First-principles data

- HgZnTe₂ [R3m], (0001) biaxial strain, ε = +1%: Stillinger-Weber (force field) lowest q = 0 optical phonon frequency ν_opt (minus sign if imaginary) 44.64 1/cm